Simulation summary

We ran r2SCAN+U+rVV10 shifted to the HSE06 gap on Mn3In2Cl8 (C2/m, monoclinic) and found that its direct absorption edge (α = 1 μm⁻¹) is 4.29 eV, its calculated absorption onset energy minus bandgap is 0.14 eV, its direct absorption edge (α = 10 μm⁻¹) is 4.37 eV, its direct absorption coefficient at 589 nm is 0.00 per μm and its η_max of an ideal 0.5 μm thick solar cell (direct transitions only) is 0.0 %. We ran r2SCAN+rVV10 shifted to the HSE06 gap on RbTlHgCl6 (P312, trigonal) and found that its direct absorption edge (α = 1 μm⁻¹) is 3.67 eV, its calculated absorption onset energy minus bandgap is 0.40 eV, its direct absorption edge (α = 10 μm⁻¹) is 4.19 eV, its direct absorption coefficient at 589 nm is 0.00 per μm and its η_max of an ideal 0.5 μm thick solar cell (direct transitions only) is 0.7 %.